Computed values

Compound & Symmetry & Theory & Formation energy [eV/atom] \\
\hline
NaCuS & P63/mmc & LDA & -0.8 \\